DFT results

With r²SCAN+rVV10, we obtain for GeH4 adsorbed on amorphous Al2O3 with 7.2 F per nm² (coverage 0.90 per nm², intact) (remark: one small patch, and a learned potential made the glass; the surface is metastable, as it has a lower form) a shortest bond from adsorbate H to surface Al of 1.98 Å and a largest change in Ge-H bond length on adsorption of 0.045 Å.